Calculated properties

| crystal | space group | system | method | remark | result |
|---|---|---|---|---|---|
| As1 La1 Ti1 | P4/nmm | - | r²SCAN | - | field gradient Vzz (La) 1.03 ×10²¹ V/m²; field gradient's asymmetry (La) 0.00; quadrupole coupling size (La) 5.13 MHz; highest NQR line (La) 1.10 MHz; field gradient Vzz (Ti) 1.89 ×10²¹ V/m²; field gradient's asymmetry (Ti) 0.00 |
| Ag2 Cl6 Hg1 Pb1 | R3 | - | r2SCAN+rVV10 | - | field gradient Vzz (Hg) 3.12 ×10²¹ V/m²; field gradient's asymmetry (Hg) 0.00; quadrupole coupling size (Hg) 29.2 MHz; highest NQR line (Hg) 14.6 MHz |
| Ir2 Mo1 Rh6 | C2/m | - | r²SCAN | - | quadrupole coupling size (Ir) 47.0 MHz; highest NQR line (Ir) 24.2 MHz |
| cadmium mercury thiocyanate (HgCd(SCN)4) | I-4 | - | r²SCAN | - | field gradient Vzz (C) -3.65 ×10²¹ V/m² |
| K2AlF5·H2O | Cmcm | Si_Al, growth conditions most conducive to defect formation | r2SCAN with HSE06 band edges | - | formation energy with Fermi level in mid gap 1.28 eV |
| MnRe2O8 | C2/m | - | r2SCAN+SOC | - | orbital moments (spins along [1 0 −1], Mn) 0.003 μB; orbital moments (spins along [1 0 −1], Re) -0.005 μB |
| Ir1 Sc1 Zn1 | Cmcm | 193Ir Mössbauer parameters | r²SCAN | - | quadrupole splitting (Ir) 2.91 mm/s; field gradient Vzz (Ir) 17.6 ×10²¹ V/m²; field gradient's asymmetry (Ir) 0.66 |
| tetragonal SrHfO3 | I4/mcm | Hf on Sr's site | r2SCAN with HSE06 band edges | The perfect crystal gains by a distortion that a defect or a carrier set off in another calculation, so it is probably unstable at 0 K, and these numbers are for the undistorted form | transition level below conduction band (-1/-2) 0.24 eV |
| Ca3LaP2N | Immm | - | HSE06+SOC | - | undoped Seebeck coefficient (a, 900 K) -795 μV/K; undoped Seebeck coefficient (b, 900 K) 744 μV/K; undoped Seebeck coefficient (c, 900 K) -810 μV/K |
| BaHf(BO3)2 | R-3 | - | r²SCAN | - | electron polaron mass 4.6 m_e |
| Ag2 Ca1 P2 Sr1 | P-3m1 | - | GW (G₀W₀@r2SCAN) | - | computed band gap 0.97 eV |
| Ba3SiO5(110)/CaNb2O6(100) | - | - | r2SCAN+rVV10 | - | interface dipole 0.25 eV |
| C7 Y4 | P2_1/c | free holes | r2SCAN+SOC | The undoped crystal's own electrons and holes change the coefficient by 10 μV/K or more up to 10¹⁹ per cm³ at 900 K, and the second set's often at heavier doping and lower temperature too. Those values hang on the gap, and on giving electrons and holes the same relaxation time. r2SCAN usually makes a gap too narrow. HSE06 gives these bands a gap of 1.19 eV | Seebeck coefficient at 300 K (doping 1e+21 per cm³) 53 μV/K |
| Co4 Mn1 Si2 V1 | R-3m | - | r2SCAN+SOC | - | orbital moments (spins along c, Mn) 0.015 μB; orbital moments (spins along a, V) 0.007 μB; orbital moments (spins along a, Mn) 0.013 μB |
| Ca1 Co1 | R-3m | - | r2SCAN+SOC | - | orbital moments (spins along c, Ca) 0.000 μB; orbital moments (spins along c, Co) 0.054 μB; orbital moments (spins along a, Ca) -0.002 μB |
| Fe3 Ge4 Sc2 | Fmmm | - | r2SCAN+SOC | - | magnetic anisotropy constant 0.28 MJ/m³; magnetic anisotropy energy 0.082 meV per magnetic atom; magnetic anisotropy field 1.3 T; magnetic hardness parameter 1.10 |